Simulation summary

formula, space group, theory, mean Bader charge (Ca) [e], mean Bader charge (Ag) [e], mean Bader charge (Zn) [e], mean Bader charge (In) [e]
Ag4 Ca1 In2 Zn1, "R-3m, rhombohedral", r2SCAN meta-GGA, 1.40, -0.48, 0.28, 0.11